{"formula": "ZrCuAl", "sg": "Imma, No. 74", "xc": "WC", "average DOS within approximately ±0.2 eV of the Fermi level [states/eV per atom]": 1.148}